First-principles data

Task: estimate the MACE-MPA-0 (machine-learned potential) result for L10 AgAu (P4/mmm).
Answer: volume 18 Å³ per atom

Task: estimate the PBE+D3(BJ) result for a sheet of beta-GaSe (P63/mmc) (3 layers).
Answer: mean distance to the nearest neighbour 2.460 Å, height between the outermost atoms 20.76 Å and mean spacing of the layers 7.977 Å

Task: estimate the DFT (PBEsol) result for the (0001) surface of Mo3TlTe3 (P6_3/m) (4.6 Å thick).
Answer: surface energy 0.9 J/m²

Task: estimate the SevenNet-l3i5 (machine-learned potential) result for the (0 0 1) surface of BaAg2SnS4 (I222) (8.3 Å thick).
Answer: surface energy 0.2 J/m²